Formula & Symmetry & Case & Method & Remark & Result \\
\hline
HfN & #225 & Ge incorporated on the N sublattice (GeN), rich limits set by the pure elements or spontaneous vacancies, ignoring other compounds & RPBE on r2SCAN geometries & not checked against measurements & solution energy of Ge under Hf-rich conditions, relative to bulk Ge 3.00 eV; solution energy of Ge under N-rich conditions, relative to bulk Ge 3.77 eV \\
interstitially incorporated Ru in amorphous WO$_3$ & - & charge +2, Fermi level at mid-gap, mean over cells' lowest sites & PBEsol on r2SCAN geometries & not checked against measurements; a learned potential made the glass; the glass settled further in some cells; this method may prefer other sites & solution energy referenced to bulk Ru -0.29 eV; solution energy referenced to the isolated Ru atom -8.05 eV \\
Ru$_2$Al$_3$ & #139 & Nb incorporated on the Al sublattice (NbAl), the lowest of the inequivalent sites & RPBE on r2SCAN geometries & not checked against measurements & heat of solution of niobium (references: bulk Nb and bulk Al) 0.14 eV \\
TaN & P-6m2 & Br trapped at a vacancy of Ta, Br next to 6 N and 7 Ta, including the vacancy's formation, Br taken from Br2 gas, removed Ta referred to the pure element & r2SCAN+rVV10 on rescaled r2SCAN geometries & not checked against measurements & solution energy E$_{sol}$ excluding zero-point energy 8.03 eV; solution energy E$_{sol}$ with r²SCAN ZPE 8.05 eV \\
interstitially incorporated Si in amorphous TaC & - & relaxed from the largest voids, mean over sites & DFT (r2SCAN) & not checked against measurements; a learned potential made the glass; the glass settled further at some sites; an estimate, as the glass settled further at some sites & solution energy referenced to bulk Si 0.35 eV \\
MoN & #62 & Be incorporated on the N sublattice (BeN) & PBEsol on r2SCAN geometries & not checked against measurements; the perfect host can distort, which makes this less sure & solution energy of Be relative to bulk Be and N$_2$ 2.93 eV \\
RuSi & #221 & Sn incorporated on the Ru sublattice (SnRu) & PBEsol on r2SCAN geometries & not checked against measurements; may not be converged with the cell's size & heat of solution of tin (references: bulk Sn and bulk Ru) 5.83 eV \\
TiSi & #62 & Li incorporated on the Si sublattice (LiSi), rich limits set by the pure elements or spontaneous vacancies, ignoring other compounds & DFT (r2SCAN) & not checked against measurements & solution energy of Li under Ti-rich conditions, relative to bulk Li 0.58 eV; solution energy of Li under Si-rich conditions, relative to bulk Li 2.19 eV \\
Ti$_2$CN & #141 & interstitial Sb atom (Sb$_\text{i}$), an ordered alloy & DFT (r2SCAN) & not checked against measurements; it pushes an atom of N off its site & solution energy of Sb relative to bulk Sb 12.40 eV \\
Al$_3$Sc & #221 & Br trapped at a vacancy of Sc, Br next to 12 Al, including the vacancy's formation, Br taken from HBr with release of H2, removed Sc referred to the pure element & PBEsol on rescaled r2SCAN geometries & not checked against measurements & solution energy E$_{sol}$ excluding zero-point energy 4.15 eV; solution energy E$_{sol}$ with r²SCAN ZPE 4.14 eV \\
CuAl$_2$ & #140 & Re incorporated on the Al sublattice (ReAl) & optB86b-vdW on r2SCAN geometries & not checked against measurements & heat of solution of rhenium (references: bulk Re and bulk Al) 1.20 eV \\
interstitially incorporated Pd in amorphous Cu$_{50}$Zr$_{50}$ & - & relaxed from the largest voids, mean over sites & DFT (r2SCAN) & not checked against measurements; a learned potential made the glass & solution energy referenced to bulk Pd -0.76 eV \\
interstitially incorporated Ni in amorphous Ta$_3$N$_5$ & - & charge +1, Fermi level at mid-gap, mean over cells' lowest sites & PBEsol on r2SCAN geometries & not checked against measurements; a learned potential made the glass & solution energy referenced to bulk Ni -0.31 eV; solution energy referenced to the isolated Ni atom -5.77 eV \\
single Ti impurity atom in glassy SiOₓ with x = 1.5 & - & charge +2, Fermi level at mid-gap, mean over cells' lowest sites & DD-PBE0 on r2SCAN geometries & not checked against measurements; the glass is a bond-switching model; the glass settled further in some cells & solution energy referenced to the isolated Ti atom -1.96 eV \\
Ni$_3$Si & #221 & Zr incorporated on the Ni sublattice (ZrNi), rich limits set by the pure elements or spontaneous vacancies, ignoring other compounds & PBEsol on r2SCAN geometries & not checked against measurements & solution energy of Zr under Ni-rich conditions, relative to bulk Zr 1.06 eV; solution energy of Zr under Si-rich conditions, relative to bulk Zr 0.36 eV \\
TiTaN$_2$ & #141 & Pd incorporated on the Ta sublattice (PdTa), an ordered alloy & PBEsol on r2SCAN geometries & not checked against measurements & heat of solution of palladium (references: bulk Pd and bulk Ta) 3.97 eV \\
Nb$_4$N$_3$ & #139 & Ni incorporated on the Nb sublattice (NiNb), the lowest of the inequivalent sites & optB86b-vdW on r2SCAN geometries & not checked against measurements & heat of solution of nickel (references: bulk Ni and bulk Nb) 2.56 eV \\
WC & #187 & N trapped at a vacancy of C, N next to 6 W and 2 C, including the vacancy's formation, N taken from NH3 with release of H2, removed C referred to the pure element & DFT (r2SCAN) & not checked against measurements & solution energy E$_{sol}$ excluding zero-point energy -0.17 eV; solution energy E$_{sol}$ including zero-point energy -0.58 eV \\
VSi$_2$ & #180 & F trapped at a vacancy of Si, F next to 2 V and 4 Si, including the vacancy's formation, F taken from HF with release of H2, removed Si referred to the pure element & RPBE on rescaled r2SCAN geometries & not checked against measurements & solution energy E$_{sol}$ excluding zero-point energy 3.58 eV; solution energy E$_{sol}$ with r²SCAN ZPE 3.53 eV \\
interstitially incorporated Ru in amorphous MgAl$_2$O$_4$ & - & charge +4, Fermi level at mid-gap, mean over cells' lowest sites & DFT (r2SCAN) & not checked against measurements; a learned potential made the glass & solution energy referenced to bulk Ru 7.04 eV; solution energy referenced to the isolated Ru atom 0.77 eV \\
interstitially incorporated Ir in amorphous La$_2$Si$_2$O$_7$ & - & charge 0, mean over cells' lowest sites & PBEsol on r2SCAN geometries & not checked against measurements; a learned potential made the glass & solution energy referenced to bulk Ir 3.48 eV; solution energy referenced to the isolated Ir atom -4.89 eV \\
an extra Ni atom in porous organosilicate glass (SiCOH) with two methyl groups to three Si & - & charge -1, Fermi level at mid-gap, mean over cells' lowest sites & r2SCAN+rVV10 on r2SCAN geometries & not checked against measurements; the glass is a bond-switching model & solution energy referenced to bulk Ni 5.11 eV; solution energy referenced to the isolated Ni atom 0.26 eV \\
NbC & Fm-3m & interstitial N, most stable site, N taken from NH3 with release of H2 & RPBE on rescaled r2SCAN geometries & not checked against measurements; the defect's cell may have distorted, which slightly raises its energy & solution energy E$_{sol}$ excluding zero-point energy 4.88 eV; solution energy E$_{sol}$ with r²SCAN ZPE 4.48 eV \\
RhSi & #62 & Co incorporated on the Rh sublattice (CoRh), rich limits set by the pure elements or spontaneous vacancies, ignoring other compounds & PBEsol on r2SCAN geometries & not checked against measurements & solution energy of Co under Rh-rich conditions, relative to bulk Co 0.76 eV; solution energy of Co under Si-rich conditions, relative to bulk Co -1.01 eV \\